| compound | symmetry | functional | G_Hill [GPa] | VRH-averaged elastic modulus E [GPa] | elastic constant C11 [GPa] | elastic constant C12 [GPa] | elastic constant C13 [GPa] | elastic constant C33 [GPa] |
|---|---|---|---|---|---|---|---|---|
| Zr5Ir4Co | P4/mmm | SevenNet-l3i5 (machine-learned potential) | 20.85 | 60.24 | 183.7 | 169.2 | 181.9 | 245.8 |
| rhombohedral C3Mo2V2 | R3m | PET-OMAD-S (machine-learned potential) | 117.0 | 307.4 | 454.5 | 159.4 | 199.3 | 451.2 |